Simulation summary

Q: What does r2SCAN and HSE06 give for EuB4O7 in Pmn21 (remark: signs depend on the cell's orientation)?
A: The piezoelectric charge coefficient d15 is -2.6 pC/N, the piezoelectric charge coefficient d24 is -0.9 pC/N, the piezoelectric charge coefficient d31 is -2.0 pC/N, the piezoelectric charge coefficient d32 is -1.2 pC/N and the piezoelectric charge coefficient d33 is 0.4 pC/N.